r2SCAN meta-GGA run on AgMnAlF6 (P42nm) finished: net magnetic moment = 0.56 μB/atom
PET-OMat-S (machine-learned potential) run on CoFe (Pm-3m), -1% uniaxial strain along [111] finished: energy relative to the unstrained cell = 1.104 meV/atom, uniaxial stress, positive in tension = -3.126 GPa
rigid-ion Morse (force field) run on Sn2GeSiO8 (Pmmm), -1% biaxial strain in the (100) plane finished: volume = 10.3 Å³/atom
rev-vdW-DF2 run on SnCdS2 (P4mm), at 1.5 GPa finished: lattice constant a = 4.982 Å, lattice constant c = 3.683 Å, density = 5.363 g/cm³, mean distance to the nearest neighbour = 2.643 Å, shortest distance from Cd to its first shell of neighbours = 2.591 Å, longest distance from Cd to its first shell of neighbours = 2.591 Å